Si(100)-(2×1), with one H on each dimer atom, etch step (*Si)2Si(OH)2 + H2O(g) → (*Si)Si(OH)3 + *SiH (H2O breaking the Si-Si back bond; once the site has reacted with 1 H2O), 1.18 nm² cell
functional: transition-state theory on rev-vdW-DF2//r2SCAN+rVV10
remark: r2SCAN+rVV10 missed its lab check on barriers
common logarithm of the reaction frequency per free site in s⁻¹ at 25 °C, gas supplied at 1 Torr: -13.9
common logarithm of the reaction frequency per free site in s⁻¹ at 250 °C, gas supplied at 1 Torr: -7.3
common logarithm of the reaction frequency per free site in s⁻¹ at 600 °C, gas supplied at 1 Torr: -3.7
common logarithm of the elementary-step rate constant in s⁻¹ at 25 °C, referenced to the adsorbed state: -10.2
common logarithm of the elementary-step rate constant in s⁻¹ at 250 °C, referenced to the adsorbed state: -0.9
common logarithm of the elementary-step rate constant in s⁻¹ at 600 °C, referenced to the adsorbed state: 4.1